Computed values

RPBE on r2SCAN geometries run on Nb4N3 (I4/mmm), In migration by the vacancy mechanism, on Nb's site, paired with a vacancy of Nb (remark: not checked against measurements; the host rearranges differently round the pair and the lone vacancy) finished: binding energy of the solute–vacancy pair (positive values mean binding) = 0.69 eV
DFT-r2SCAN run on ScAl intermetallic (Pm-3m), Zr diffusion via vacancies, on Sc's site, paired with a vacancy of Sc (remark: not checked against measurements) finished: binding energy of the solute–vacancy pair (positive values mean binding) = 0.09 eV
RPBE on r2SCAN geometries run on NbAl3 intermetallic (I4/mmm), Mo diffusion via vacancies, starting from Mo on Al's site and a vacancy of Al, whose lowest pair has Mo moved to Nb's site (remark: not checked against measurements; the host rearranges differently round the pair and the lone vacancy) finished: binding energy of the solute–vacancy pair (positive values mean binding) = 0.90 eV
RPBE on r2SCAN geometries run on Ru2Al3 intermetallic (I4/mmm), Os diffusion via vacancies, on Ru's site, paired with a vacancy of Ru (remark: not checked against measurements) finished: binding energy of the solute–vacancy pair (positive values mean binding) = 0.02 eV
DFT-r2SCAN run on zirconium carbide (ZrC) (Fm-3m), Fe diffusion via vacancies, on C's site, paired with a vacancy of C (remark: not checked against measurements) finished: binding energy of the solute–vacancy pair (positive values mean binding) = 0.17 eV
PBEsol on r2SCAN geometries run on iridium silicide (IrSi) (Pnma), Mg diffusion via vacancies, on Si's site, paired with a vacancy of Si, axes b < a < c (remark: not checked against measurements) finished: binding energy of the solute–vacancy pair (positive values mean binding) = 0.25 eV
optB86b-vdW on r2SCAN geometries run on niobium nitride (Nb2N) (P-31m), Be diffusion via vacancies, on Nb's site, paired with a vacancy of Nb (remark: not checked against measurements) finished: binding energy of the solute–vacancy pair (positive values mean binding) = 0.30 eV
PBEsol on r2SCAN geometries run on RuSi (Pm-3m), Cr migration by the vacancy mechanism, on Si's site, paired with a vacancy of Si (remark: not checked against measurements) finished: binding energy of the solute–vacancy pair (positive values mean binding) = 0.00 eV
RPBE on r2SCAN geometries run on Ti2CN (I41/amd), V_Ti-mediated Cd_Ti diffusion, an ordered alloy (remark: not checked against measurements) finished: binding energy of the solute–vacancy pair (positive values mean binding) = 0.04 eV
DFT-r2SCAN run on Mo3Si (Pm-3n), Nb migration by the vacancy mechanism, on Mo's site, paired with a vacancy of Mo (remark: not checked against measurements) finished: binding energy of the solute–vacancy pair (positive values mean binding) = 0.11 eV
DFT-r2SCAN run on hafnium nitride (HfN) (Fm-3m), La diffusion via vacancies, on Hf's site, paired with a vacancy of Hf (remark: not checked against measurements) finished: binding energy of the solute–vacancy pair (positive values mean binding) = 0.04 eV
optB86b-vdW on r2SCAN geometries run on vanadium nitride (V2N) (P-31m), Re diffusion via vacancies, on V's site, paired with a vacancy of V (remark: not checked against measurements) finished: binding energy of the solute–vacancy pair (positive values mean binding) = 0.42 eV